C8H14O6Te2 (space group P-1) by DFT-LDA → calculated band gap 3.4 eV
BiMnCa2O6 (space group C2/m) by PBEsol+DMFT → calculated band gap 0.0 eV
Ru3V (space group P63/mmc) by revTPSS → calculated band gap 0.0 eV
Cd3N2 (space group R-3c) by HSE → calculated band gap 0.0 eV